When a threefold-coordinated Si atom with one dangling bond and three O neighbours, near the interface between SiO2 and Si0.75Ge0.25(001) strained to the Si lattice (3.6 Å into the amorphous SiO2 from interface 2, total charge 0, reaction: Si• + HF → Si-F + H) is calculated with r2SCAN+rVV10 (remark: one path at one site in one model; not checked against measurements), the ΔE of reaction, isolated reactants to isolated products is -1.10 eV. We ran LC-ωPBE on a near-interface Ga dangling bond backed by three N, SiO2 on the polar faces of GaN (0.7 Å into the GaN from interface 1, the Ga face, (0001), of GaN against SiO2, total charge 0, reaction: Ga• + HF → Ga-F + H) (remark: one path at one site in one model; an end point may not be fully relaxed; may include a change elsewhere in the stack; not checked against measurements) and found that its ΔE of reaction, isolated reactants to isolated products is 0.42 eV. We ran r2SCAN on a Si dangling bond backed by two O and one Si near the SiO2/Si(110) interface (1.4 Å into the amorphous SiO2 from interface 1, total charge 0, reaction: Si• + HF → Si-F + H) (remark: one path at one site in one model; not checked against measurements) and found that its ΔE of reaction, isolated reactants to isolated products is -0.69 eV. When a Si dangling bond back-bonded to three C atoms near the Al2O3/4H-SiC(0001) interface (0.8 Å into the 4H-SiC from interface 1, the Si face, (0001), of 4H-SiC against Al2O3, total charge 0, reaction: Si• + HCl → Si-Cl + H) is calculated with HSE06 (remark: one path at one site in one model; not checked against measurements), the ΔE of reaction, isolated reactants to isolated products is 0.31 eV. We ran r2SCAN on a Ge dangling bond back-bonded to three Ge atoms near the nitrided GeO2/Ge(001) interface (0.9 Å into the Ge from interface 2, total charge 0, reaction: Ge• + H2 → Ge-H + H) (remark: one path at one site in one model; not checked against measurements) and found that its ΔE of reaction, isolated reactants to isolated products is 1.76 eV. When a Si dangling bond (backed by three Si, a centre of the Pb family) near the interface of HfO2/SiO2 on Si(110) (0.6 Å into the Si from interface 4, the lower (110) face of Si against SiO2, total charge 0, reaction: Si• + H2 → Si-H + H) is calculated with RPBE (remark: one path at one site in one model; the same calculation in HSE06 missed its lab check), the ΔE of reaction, isolated reactants to isolated products is 1.28 eV. When an AsGaIn≡As• centre near the interface of Al2O3 on As-terminated In0.5Ga0.5As(001) (1.4 Å into the In0.5Ga0.5As from interface 2, the lower As-terminated (001) face of In0.5Ga0.5As against Al2O3, total charge 0, reaction: As-H + HF → As-F + H2) is calculated with HSE06 (remark: one path at one site in one model; an end point may not be fully relaxed; not checked against measurements), the ΔE of reaction, isolated reactants to isolated products is 0.46 eV. We ran HISS on an undercoordinated Si atom with one dangling bond and one bond each to Ge, O and Si in the vicinity of the interface of SiO2 with strained Si0.5Ge0.5(001) lattice-matched to Si (0.7 Å into the Si0.5Ge0.5 from interface 2, total charge 0, reaction: Si• + HF → Si-F + H) (remark: one path at one site in one model; an end point may not be fully relaxed; not checked against measurements) and found that its ΔE of reaction, isolated reactants to isolated products is 0.25 eV.